Simulation summary

Compound, Space group, System, Theory, Calculated electronic band gap [eV]
CuS, "P4₂/mmc, No. 131", under 10 GPa, r2SCAN, 0.0